First-principles data

| Formula | Space group | System | Method | Remark | Result |
|---|---|---|---|---|---|
| Mg3WN4 | Pmn21, #31 | - | AMSET without the carriers' screening of phonons (r²SCAN's bands fitted to HSE06's, with spin-orbit coupling) | - | relative contribution of polar optical phonons to hole scattering in the pure crystal at 900 K 79 %; p-type power factor anisotropy at 900 K (AMSET, best-axis peak over worst-axis value at the same doping) 3.5; peak thermoelectric power factor (PF) for holes along the most favorable axis calculated with AMSET at 900 K 8.1 μW/(cm K²); AMSET electrical conductivity at 900 K for a hole concentration of 10¹⁹ cm⁻³ 1 S/cm; hole drift mobility μ computed using AMSET at a carrier density of 10¹⁹ cm⁻³ and 900 K 1 cm² V⁻¹ s⁻¹ |
| Ba3LaO4 | R-3m | - | r²SCAN+rVV10 | - | theoretical E_gap 0.00 eV |
| ordered Mg1.5Hg0.5Au | P4/mmm, #123 | - | r2SCAN | - | B0 76 GPa |
| Cs12K3Au4 | Im-3m | - | r²SCAN, from the optical spectrum | - | ħω_p (Drude) 1.37 eV |
| NbRhGe | Pnma, #62 | - | r2SCAN | - | G-modulus 99 GPa; elastic modulus 258 GPa |
| L12 Fe3Ga(110) surface | Pm-3m, #221 | - | r2SCAN | - | E_surf 2.28 J/m^2 |
| Bi2InTaO7 | Imma, #74 | - | r2SCAN | - | average volume per atom 13.8 Å3/atom |
| grossite (calcium dialuminate) | - | wavelength: 193, thickness: 2000, diameter: 80, bias: 5, gap: HSE06, bands: semilocal, hole mobility: 1.5 | a device simulation on DFT inputs | with an input set by hand | photodiode hole mobility μh 1.5 cm² V⁻¹ s⁻¹ |